Task: estimate the DFT (PBEsol) result for CdHfF6 in R-3.
Answer: calculated direct band gap 6.122 eV

Q: What does rVV10 give for C7H10O5 in P2_1 (external pressure of 1.5 GPa)?
A: The lowest ω_opt(Γ) (< 0 if imaginary) is 59.10 cm-1.

Q: What does TASK give for Ni2PdPtFe4 in Cmmm (external pressure of 5 GPa)?
A: The total magnetic moment per atom is 1.79 μB/atom.

Task: estimate the MACE-MPA-0 (machine-learned potential) result for TiRhCoCu in Pmmm.
Answer: Hill-averaged shear modulus GH 84.69 GPa, Hill-averaged Young's modulus 222.4 GPa, Voigt-Reuss-Hill Poisson ratio ν_VRH 0.313, polycrystalline longitudinal sound velocity 5.958 km s⁻¹, vt (polycrystal) 3.107 km s⁻¹ and θD^el 441.0 K

Task: estimate the DFT (PBEsol) result for PbHgSSe in P3m1.
Answer: atomic volume 31.1 Å³ per atom

Task: estimate the DFT (PBEsol) result for Pd2Co5Pt3 in P3m1.
Answer: total magnetic moment per atom 1.07 μB/atom

Task: estimate the DFT (PBEsol) result for AsSbSeTe2 in C2.
Answer: formation energy from the elements 0.00 eV per atom

Q: What does DFT (r2SCAN) give for Lu2OS2 in P2_1/c (external pressure of 7.5 GPa)?
A: The a is 7.919 Å, the b is 6.646 Å, the c is 6.611 Å, the density is 8.345 g/cc, the ⟨dNN⟩ is 2.362 Å and the minimum first-shell coordination distance d_min of Lu is 2.163 Å.